Computed values

With r²SCAN+rVV10, we obtain for monoclinic ordered AgAlTe1.5S0.5 (space group C2, monoclinic) an enthalpy of formation of -0.50 eV per atom.
With r2SCAN, we obtain for cubic ordered ZnTe0.125Se0.875 (space group F-43m, cubic) an enthalpy of formation of -0.80 eV per atom.
With r2SCAN, we obtain for tetragonal CaThN2 (space group I4_1/amd, tetragonal) an enthalpy of formation of -1.64 eV per atom.
Calculations on triclinic SrCu16In8B7HSe31 (space group P1, triclinic) with r²SCANh yield an enthalpy of formation of -0.41 eV per atom.
With r²SCAN+rVV10, we obtain for tetragonal ordered SrPbTe0.5Se1.5 (space group I4/mmm, tetragonal) an enthalpy of formation of -1.45 eV per atom.
Calculations on tetragonal NbCuSi (space group P4/nmm, tetragonal) with r2SCAN yield an enthalpy of formation of -0.53 eV per atom.
With r2SCAN, we obtain for Sc10Zr5Ru10Ag9Si (space group I4) an enthalpy of formation of -0.49 eV per atom.
With r2SCAN, we obtain for Ti8Mo9Al47 (space group Pmmm) an enthalpy of formation of -0.38 eV per atom.
With r²SCAN+rVV10, we obtain for rhombohedral Mg2NiN2 (space group R-3m, rhombohedral) an enthalpy of formation of -0.56 eV per atom.
Calculations on LiSiSe2 (space group P-1) with r²SCANh yield an enthalpy of formation of -0.89 eV per atom.
Calculations on trigonal BiSiBO5 (space group P3_1, trigonal) with r2SCAN yield an enthalpy of formation of -2.35 eV per atom.
With r²SCAN+rVV10, we obtain for tetragonal Sr2SF2 (space group I4/mmm, tetragonal) an enthalpy of formation of -3.49 eV per atom.